{"formula": "an O vacancy near the interface of nitrided SiO2 on the polar faces of 4H-SiC", "case": "0.9 Å into the amorphous SiO2 from interface 1, the Si face, (0001), of 4H-SiC against nitrided SiO2", "xc": "HISS", "remark": "one site in one model; shallow levels aren't counted", "stable charge with the Fermi level at the VBM of 4H-SiC [e]": 2}